Simulation summary

compound  space group  system  theory  remark  result  experiment
Au6Rb4S5  P31m  -  GGA-PBEsol  doubtful  hole mass (harmonic mean over directions) 2.777 m_e  -
PbSnO2  -  sheet, +0.5% uniaxial strain in its plane, at right angles to a shortest lattice vector  GGA-PBE  doubtful  hole mass (harmonic mean over directions) 3.871 m_e  -
anatase TiO2  I41/amd  -  GGA-PBEsol  -  calculated smallest direct gap 2.414 eV  smallest direct gap = 3.5 eV (anatase)
AlInO3  R32  -  DFT-LDA  doubtful  hole mass (harmonic mean over directions) 1.641 m_e  -